How well do first-principles methods describe BaZn2Sb2 (Pnma)?

Lattice thermal conductivity at 300 K
- calculated, r2SCAN+rVV10: 1.5 W/(m K)
- lab: 1.6 W/(m K) (thermal conductivity, polycrystal, p-type)